{"formula": "H at an interstitial site in amorphous In-Sc oxide (In:Sc = 5:1 at. ratio)", "xc": "DD-PBE0", "remark": "a learned potential made the glass; not checked against measurements", "σ[ε(+1/-1)] over sites (q = -1: hydride only) [eV]": 0.17}
{"formula": "chlorine incorporated in place of oxygen in an amorphous oxide of In, Ga and Zn in the atomic ratio 4:2:3", "xc": "DD-PBE0", "remark": "a learned potential made the glass; not checked against measurements; some of its traps are shallow in r2SCAN, and may ionise in a larger cell", "σ[ε(+1/-1)], site-to-site [eV]": 0.12}